Simulation summary

When SnGeO$_{3}$ in C2/c, monoclinic is calculated with r2SCAN shifted to the HSE06 gap, the calculated offset of the absorption onset above the band gap is 1.01 eV, the direct absorption onset at α = 10 μm⁻¹ is 3.86 eV, the direct contribution to the absorption coefficient at 589 nm is 0.00 per μm and the ideal solar cell efficiency η (thickness L = 0.5 μm, direct absorption) is 1.7 %.
When Sn$_{3}$VBr$_{8}$ in R$\bar{3}$m, rhombohedral is calculated with r2SCAN+U+rVV10 shifted to the HSE06 gap, the calculated offset of the absorption onset above the band gap is 0.46 eV, the direct absorption onset at α = 10 μm⁻¹ is 3.67 eV, the direct contribution to the absorption coefficient at 589 nm is 0.00 per μm and the ideal solar cell efficiency η (thickness L = 0.5 μm, direct absorption) is 5.1 %.
When HgCdBr2 in R-3m is calculated with r2SCAN+rVV10 shifted to the HSE06 gap, the calculated offset of the absorption onset above the band gap is 0.93 eV, the direct absorption onset at α = 10 μm⁻¹ is 3.41 eV, the direct contribution to the absorption coefficient at 589 nm is 0.00 per μm and the ideal solar cell efficiency η (thickness L = 0.5 μm, direct absorption) is 2.8 %.
We ran r2SCAN+rVV10 shifted to the HSE06 gap on K2UNp2Se6 in C2/m and found that its calculated offset of the absorption onset above the band gap is 0.24 eV, its direct absorption onset at α = 10 μm⁻¹ is 2.00 eV, its direct contribution to the absorption coefficient at 589 nm is 40 per μm and its ideal solar cell efficiency η (thickness L = 0.5 μm, direct absorption) is 19.1 %.